{"formula": "orthorhombic SbAsOS2", "sg": "Cmc21, orthorhombic", "xc": "rVV10", "ρ_calc [g/cm3]": 4.187, "nearest-neighbor distance averaged over all atoms [Å]": 2.233, "a [Å]": 3.762, "b-axis lattice constant [Å]": 13.98, "unit cell dimension c [Å]": 8.347, "mean nearest-neighbor distance d_NN(As) [Å]": 1.774}
{"formula": "layered hexagonal MoMgN2", "case": "+3% biaxial strain in the (10-10) plane", "xc": "r²SCAN+D3(BJ)", "static dielectric constant ε_0": 16}
{"formula": "cubic Fe3W", "sg": "Pm-3m, cubic", "xc": "HISS", "remark": "doubtful; without LO-TO splitting", "top zone-centre optical mode [cm-1]": 248}
{"formula": "rhombohedral PbB2SiO6", "sg": "R-3, rhombohedral", "xc": "r2SCAN", "ρ_calc [g/cm3]": 5.636, "nearest-neighbor distance averaged over all atoms [Å]": 1.536, "a [Å]": 4.704, "unit cell dimension c [Å]": 16.28, "average distance from the Si site to its 6 nearest neighbors [Å]": 1.785}
{"formula": "orthorhombic PtW", "sg": "Pmma, orthorhombic", "xc": "PET-OMAD-S (machine-learned potential)", "bulk modulus K [GPa]": 307}
{"formula": "BaZrS3", "sg": "Cmmm", "xc": "MACE-MPA-0 (machine-learned potential)", "V/N [Å3/atom]": 26}
{"formula": "monoclinic MgAsSe2Br", "sg": "C2/m, monoclinic", "xc": "r²SCAN+D4", "remark": "doubtful: it includes the strain energy of another functional's geometry", "E_f [eV atom⁻¹]": -0.9}
{"formula": "La2NiZn", "sg": "Fm-3m", "xc": "PBEsol", "C44 [GPa]": 14.36, "Drude plasma energy ħω_p averaged over directions [eV]": 5.053, "bulk resistivity × MFP, directional mean [10⁻¹⁶ Ω m²]": 10.28, "Poisson's ratio (Voigt–Reuss–Hill average)": 0.383, "speed of sound (longitudinal, polycrystalline) [km s⁻¹]": 3.378, "isotropic aggregate V_S [km s⁻¹]": 1.469}